Simulation summary

| compound | space group | system | functional | result |
|---|---|---|---|---|
| orthorhombic Al5Ge3 | Pmma | - | DFT (r2SCAN) | crystal density 3.92 g/cm³; signed distance to the hull of all other phases (positive above) 45 meV atom⁻¹; cohesive energy 3.65 eV per atom; D(EF) 0.27 per eV per atom |
| trigonal NiCo2Mn3 | P-3m1 | - | DFT (r2SCAN) | compression modulus 189 GPa |
| rock-salt BaSe | Fm-3m | - | r2SCAN+rVV10 | magnetic moment per atom 0.00 μ_B/atom |
| rhombohedral Hf3O | R-3c | (0001) slab | DFT (r2SCAN) | surface energy γ 2.02 J/m2 |